We ran DFT-r2SCAN on cubic TaMnFeGe (F-43m, #216) and found that its largest longitudinal piezoelectric stress constant is 0.21 C m⁻², its max. longitudinal piezo coefficient d is 0.8 pC/N, its highest piezoelectric d constant for shear deformation is 1.3 pC/N, its hydrostatic d coefficient magnitude is 0.0 pC/N, its max. longitudinal piezo voltage constant g is 1.4 mV m/N and its (k_t²)_max is 0.0 %.
We ran DFT-r2SCAN on tetragonal CsGa3 (I-4m2, #119) and found that its largest longitudinal piezoelectric stress constant is 0.16 C m⁻², its max. longitudinal piezo coefficient d is 2.5 pC/N, its highest piezoelectric d constant for shear deformation is 6.6 pC/N, its hydrostatic d coefficient magnitude is 0.0 pC/N, its max. longitudinal piezo voltage constant g is 9.2 mV m/N and its (k_t²)_max is 0.1 %.
When Bi2TeSe2 (R3m) is calculated with r2SCAN+rVV10 and r2SCAN, the largest longitudinal piezoelectric stress constant is 0.46 C m⁻², the max. longitudinal piezo coefficient d is 14.4 pC/N, the highest piezoelectric d constant for shear deformation is 25.2 pC/N, the hydrostatic d coefficient magnitude is 11.9 pC/N, the max. longitudinal piezo voltage constant g is 88.8 mV m/N and the (k_t²)_max is 3.6 %.
When triclinic lanthanum disilicate (P1, #1) is calculated with DFT-r2SCAN, the largest longitudinal piezoelectric stress constant is 0.69 C m⁻², the max. longitudinal piezo coefficient d is 4.3 pC/N, the highest piezoelectric d constant for shear deformation is 6.4 pC/N, the hydrostatic d coefficient magnitude is 2.6 pC/N, the max. longitudinal piezo voltage constant g is 37.7 mV m/N and the (k_t²)_max is 2.1 %.
When Al3CrS6 (R3) is calculated with r2SCAN and HSE06, the largest longitudinal piezoelectric stress constant is 0.12 C m⁻², the max. longitudinal piezo coefficient d is 1.2 pC/N, the highest piezoelectric d constant for shear deformation is 2.8 pC/N, the hydrostatic d coefficient magnitude is 0.3 pC/N, the max. longitudinal piezo voltage constant g is 10.5 mV m/N and the (k_t²)_max is 0.1 %.
When wurtzite-derived Zn3MoN4 is calculated with DFT-r2SCAN, the largest longitudinal piezoelectric stress constant is 0.65 C m⁻², the max. longitudinal piezo coefficient d is 3.8 pC/N, the highest piezoelectric d constant for shear deformation is 5.3 pC/N, the hydrostatic d coefficient magnitude is 0.1 pC/N, the max. longitudinal piezo voltage constant g is 27.2 mV m/N and the (k_t²)_max is 1.1 %.
We ran r2SCAN+rVV10 and r2SCAN on rhombohedral CdAlSbS (R3m, #160) and found that its largest longitudinal piezoelectric stress constant is 0.39 C m⁻², its max. longitudinal piezo coefficient d is 3.6 pC/N, its highest piezoelectric d constant for shear deformation is 3.5 pC/N, its hydrostatic d coefficient magnitude is 3.9 pC/N, its max. longitudinal piezo voltage constant g is 38.3 mV m/N and its (k_t²)_max is 1.5 %.
When monoclinic Sr2(SO3)(SO4) (Cm, #8) is calculated with DFT-r2SCAN, the largest longitudinal piezoelectric stress constant is 0.29 C m⁻², the hydrostatic d coefficient magnitude is 5.1 pC/N and the (k_t²)_max is 2.0 %.
When tetragonal MgIn2SnAs4 (I-42m, #121) is calculated with r2SCAN+rVV10 and r2SCAN, the largest longitudinal piezoelectric stress constant is 0.01 C m⁻², the max. longitudinal piezo coefficient d is 0.1 pC/N, the highest piezoelectric d constant for shear deformation is 0.3 pC/N, the hydrostatic d coefficient magnitude is 0.0 pC/N, the max. longitudinal piezo voltage constant g is 1.2 mV m/N and the (k_t²)_max is 0.0 %.
When SrCa3V4O12 (Pm) is calculated with r2SCAN+U and HSE06, the largest longitudinal piezoelectric stress constant is 1.92 C m⁻², the max. longitudinal piezo coefficient d is 7.6 pC/N, the highest piezoelectric d constant for shear deformation is 11.9 pC/N, the hydrostatic d coefficient magnitude is 3.1 pC/N, the max. longitudinal piezo voltage constant g is 12.6 mV m/N and the (k_t²)_max is 1.9 %.
When rhombohedral MgMnGa2O6 (R3, #146) is calculated with r2SCAN+U and HSE06, the largest longitudinal piezoelectric stress constant is 0.62 C m⁻², the max. longitudinal piezo coefficient d is 2.9 pC/N, the highest piezoelectric d constant for shear deformation is 5.3 pC/N, the hydrostatic d coefficient magnitude is 1.0 pC/N, the max. longitudinal piezo voltage constant g is 26.3 mV m/N and the (k_t²)_max is 1.0 %.
We ran DFT-r2SCAN on Li2CdGeS4 (Pmn21) and found that its largest longitudinal piezoelectric stress constant is 0.32 C m⁻², its max. longitudinal piezo coefficient d is 6.5 pC/N, its highest piezoelectric d constant for shear deformation is 11.2 pC/N, its hydrostatic d coefficient magnitude is 0.8 pC/N, its max. longitudinal piezo voltage constant g is 90.9 mV m/N and its (k_t²)_max is 1.9 %.